First-principles data

Calculations on an In atom (neighbours O at 2.05, 2.08, 2.08, 2.27 and 2.48 Å; nearest metal In at 3.17 Å; 4.04 Å from the defect) at an O vacancy (charge +1; the missing O was bonded to 2 In and 1 Zn; nearest metals In at 2.0 Å, In at 2.1 Å, Zn at 2.1 Å, Ga at 2.9 Å and Zn at 3.4 Å) in amorphous InGaZnO4 quenched at 3 K/ps with HSE06 on r2SCAN geometries (remark: not checked against measurements; a learned potential made the glass; this method's Ga and In couplings were 30 to 70% too small in two measured radicals; the isotropic part lacks core polarization; this form is never the stable one in HSE06) yield an isotropic part of the ¹¹⁵In hyperfine tensor of 128 MHz, a ¹¹⁵In hyperfine interaction along the principal axis of weakest coupling of 124 MHz, a ¹¹⁵In HFCC (intermediate-magnitude principal component) of 125 MHz and a ¹¹⁵In A-tensor principal value (largest by absolute value) of 136 MHz.